First-principles data

1. Al2O3, struck O lattice atom, corundum structure, PKA coordinated by 4 Al, 190-atom supercell at 0 K, recoil direction [-0.23 1 -0.77 0.51], 55° from the direction to a bonded neighbor, impact parameter 0.7 Å with the O atom 2.6 Å ahead, single trajectory, PKA energy 39.1 eV: r²SCAN (remark: not checked against measurements) energy stored in the relaxed damage 11.48 eV
2. α-quartz SiO2 in P3221, B on Si's site next to N on O's site, charge +1, C1 symmetry: PBEsol at r2SCAN's lattice mean distance from B to 2 O neighbours (for the defect's B) 1.336 Å, bond length N-O (at the defect) 1.338 Å
3. amorphous HfO2 with 6.7 OH per nm², pyridine adsorbed, 1.19 nm² cell, gas at 10 Pa: transition-state theory on ωB97M-V//r2SCAN+rVV10 (remark: not checked against measurements; one patch of a glass that a learned potential made) log10 of the equilibrium fractional coverage by the intact molecule, ignoring reactions (250 °C) -0.2
4. non-crystalline InGaZnO4, O atom (bonded to 2 In and 2 Ga; 2.56 Å from the defect) at an O vacancy (charge +2; the missing O was bonded to 1 In, 2 Ga and 1 Zn; nearest metals Ga at 2.2 Å, Ga at 2.2 Å, In at 2.3 Å, Zn at 2.7 Å and In at 3.3 Å): LAK on r2SCAN geometries (remark: such values missed their lab check; a learned potential made the glass; the sign means little, as η is near 1) quadrupole coupling C_Q of ¹⁷O 1.37 MHz
5. the reaction CH3OH* → CH3O* + H* on Mo(110) precovered with 1.7 PhEt per nm², 1.75 nm² cell, PhEt: ethylbenzene: harmonic transition-state theory on RPBE//rev-vdW-DF2 (remark: the search may have missed a lower arrangement of the layer) log10 of the backward rate constant in s⁻¹ (300 °C, per site at unit coverages) -0.8
6. wurtzite AlN in P6_3mc, interstitial hydrogen atom paired with an interstitial hydrogen atom (H_i–H_i), charge 0, C3v symmetry, local vibrational mode: the 2nd highest of 3, a rattling of H2 mixed with its rotation, which is far from harmonic, 2-fold degenerate: r²SCAN harmonic wavenumber 1298 cm-1, harmonic wavenumber (from the fewer displacements used to compare functionals) 1300 cm-1, harmonic wavenumber (D in place of H at both of the defect's H) 946 cm-1
7. polar orthorhombic (Pca21) ZrO2 with Al on 18.8% of the cation sites and compensating vacancies on 4.69% of the O sites, stress-free, one quasi-random Zr26Al6O61 cell: PBEsol (remark: the polar phase is strongly distorted) mean static permittivity (at fixed strain) 28.4, static permittivity along the long axis a (at fixed strain) 21.3, static permittivity along b (at fixed strain) 28.5, static permittivity along the polar axis c (at fixed strain) 35.5
8. initially bare β-Si3N4(10-10) surface at an adsorbed Cl coverage of 3.0 nm⁻², simulation cell with a 1.32 nm² cross-section parallel to the surface: HSE06//r2SCAN+rVV10 (remark: a rebuilt layer, which a real surface needn't reach) shift of the vacuum level from the unmodified surface (against the potential deep in the slab) -0.06 eV
9. bare Ru(0001) surface, reaction [C6H15O3Si]* + Ru(tmm)(CO)3 → [C6H15O3Si]Ru(tmm)(CO)2* + CO (Ru(tmm)(CO)3 = tricarbonyl(trimethylenemethane)ruthenium) at a full inhibitor layer of trimethoxy(propyl)silane (bound by Si(nPr)(OMe)3 → SiC6H15O3* + ½ H2; 1.9 per nm²), cell footprint 1.57 nm², gas pressure set to 10 Pa: transition-state theory on optB88-vdW//r2SCAN+rVV10 (remark: not checked against measurements; an unconfirmed saddle; the separated products may be too high; with estimated vibrations) log10 of the net rate per site in s⁻¹, ignoring competing reactions (150 °C) -15.0, log10 of the net rate per site in s⁻¹, ignoring competing reactions (250 °C) -12.4, log10 of the net rate per site in s⁻¹, ignoring competing reactions (350 °C) -10.6
10. zinc-blende SiGe in F-43m, interstitial Fe, an ordered alloy, charge 0, spin 1, about Td symmetry, nucleus: Si with 4 Ge at 2.40 to 2.42 Å and 1 Fe at 2.42 Å, 2.42 Å from the atom with the most spin, mean of 4 alike: HSE06 net spin on the atom (in its Voronoi cell) 0.001 electrons, net s spin on the atom (in its PAW sphere) -0.001 electrons, net p spin on the atom (in its PAW sphere) 0.009 electrons, net d spin on the atom (in its PAW sphere) -0.006 electrons
11. bare W(110) surface, reaction MoCp2H2 → MoH(C5H5)2* + H* (MoCp2H2 = bis(cyclopentadienyl)dihydridomolybdenum) at a full inhibitor layer of acetylacetone (enol) (bound by Hacac → C5H7O2* + ½ H2; 2.7 per nm²), less one molecule per cell,, cell footprint 1.48 nm²: r2SCAN+rVV10 (remark: an unconfirmed saddle) Bader charge of the reacting W atom at the transition state 0.32 e, Bader charge of the reacting Mo atom at the transition state 0.90 e, Bader charge of the reacting H atom at the transition state -0.42 e
12. clean bixbyite In2O3(111) surface, etch step CHF3(g) → CHF2 (on 1 O) + F (on 2 In) (CHF3 breaking its C-F bond), computational cell spanning 1.78 nm² in the surface plane: transition-state theory on HSE06-D3(BJ)//r2SCAN+rVV10 (remark: not checked against measurements) log10 of the rate of crossing the barrier in s⁻¹ (from the gas at 1 Torr, per free site, 25 °C) -24.1, log10 of the rate of crossing the barrier in s⁻¹ (from the gas at 1 Torr, per free site, 250 °C) -12.5, log10 of the rate of crossing the barrier in s⁻¹ (from the gas at 1 Torr, per free site, 600 °C) -6.0, log10 of the rate constant of crossing the barrier in s⁻¹ (from the adsorbed state, 25 °C) -21.0, log10 of the rate constant of crossing the barrier in s⁻¹ (from the adsorbed state, 250 °C) -6.2, log10 of the rate constant of crossing the barrier in s⁻¹ (from the adsorbed state, 600 °C) 1.8
13. scission of surface-bound CHNH2 into surface-bound NH2 and CH on Ir(111): rev-vdW-DF2 (remark: not checked against measurements) reaction energy (each species adsorbed separately) -0.30 eV
14. diamond cubic Si, interstitial vanadium atom, at the lowest point of the migration energy curve: r²SCAN (remark: this method missed its lab check) relaxation volume (charge +2, Fermi level at the valence band top) 7.7 Å³, relaxation volume (charge +2, Fermi level at the conduction band bottom) 2.0 Å³
15. Pca2₁ Hf0.5Zr0.5O2 with 6.25% Ba on cation sites, compensated by vacancies on 3.12% of O sites, (001)-oriented film, ε = -2% (biaxial), one Hf15Zr15Ba2O62 special quasirandom structure, monodomain, x1 along the long cell axis, x3 along P referenced to fluorite: LDA (remark: not checked against measurements) elastic constant C11 417 GPa, elastic constant C22 328 GPa, elastic constant C33 358 GPa, elastic constant C23 125 GPa, elastic constant C13 139 GPa, elastic constant C12 182 GPa
16. Os in P63/mmc, free-standing 3.02 nm thick (0001) film, 14 atomic layers, 300 K, current along [1-100]: PBEsol on rescaled r2SCAN geometries (remark: not checked against measurements) ballistic conductance per width (Fermi level shifted by -0.2 eV) 48.9 G₀/nm, ballistic conductance per width (Fermi level shifted by -0.1 eV) 47.1 G₀/nm, ballistic conductance per width (Fermi level shifted by +0.1 eV) 47.9 G₀/nm, ballistic conductance per width (Fermi level shifted by +0.2 eV) 48.8 G₀/nm